DFT results

formula & space group & system & functional & remark & phonon thermal conductivity degradation (T = 300 K) [%] & excess thermal resistivity at 300 K [m K/kW] \\
\hline
ZnInGaO4 & R3m & Gd on Ga's site, ordered model, neutral, 1e20 defects/cm³, averaged over directions & r2SCAN + T-matrix and Boltzmann transport & this method missed its lab check; the real, disordered material conducts heat much less well; probably a little high, from the phonon mesh & 20 & 11 \\
c-Si & - & Co in an interstitial position (Coᵢ), charge +1, 2 unpaired electrons, no free-carrier scattering, 1e20 defects/cm³ & PBEsol (partly with r2SCAN force constants) + T-matrix and Boltzmann transport & the same calculation in r2SCAN missed its lab check on dopants that give free carriers; leaves out scattering by the defect's spin or reorientation; sensitive to a small gap between the defect's levels & 45 & 6.1 \\
corundum-type Ga₂O₃ & - & C at the O position (C_{O}), charge -1, 1 unpaired electron, no free-carrier scattering, 1e20 defects/cm³, averaged over directions & r2SCAN + T-matrix and Boltzmann transport & this method missed its lab check on dopants that give free carriers; the defect's scattering is probably a little low; leaves out scattering by the defect's spin or reorientation; the change in the bonds probably reaches beyond the atoms calculated & 5.5 & 3.6 \\
4H-SiC & P63mc & H on C's site, 4H polytype, quasi-cubic (k) C site, charge -1, H relaxed off the site, no free-carrier scattering, 1e20 defects/cm³, averaged over directions & HSE06 (partly with r2SCAN force constants) + T-matrix and Boltzmann transport & the same calculation in r2SCAN missed its lab check on dopants that give free carriers; the defect's scattering is probably a little low; from a small supercell, whose images affect the defect strongly; rough, as an atom is too loosely held to be harmonic & 80 & 8.4 \\